With DFT (r2SCAN), we obtain for a Ga atom (bonded to 4 O at 1.86 to 1.89 Å) in amorphous In-Ga mixed oxide with a molar In-to-Ga ratio of 1:5 (non-defective cell, melt-quench realization 3) (remark: such values missed their lab check; a learned potential made the glass) a ⁷¹Ga QCC (C_Q) of 21.3 MHz and an electric field gradient asymmetry parameter of 0.22.
Calculations on a Ga atom (with a share of the trapped electrons; neighbours O at 1.88, 1.89 and 1.95 Å; nearest metal Ga at 2.41 Å; 2.83 Å from the defect) at interstitial H (charge -1; as a hydroxyl; nearest metals Ga at 2.4 Å, Ga at 2.6 Å, Ga at 2.8 Å, Ga at 2.8 Å and Ga at 2.9 Å) in amorphous Ga₂O₃ (a-Ga₂O₃) with DFT (r2SCAN) (remark: such values missed their lab check; a learned potential made the glass; metals trap two of the electrons) yield a ⁷¹Ga QCC (C_Q) of 22.1 MHz and an electric field gradient asymmetry parameter of 0.77.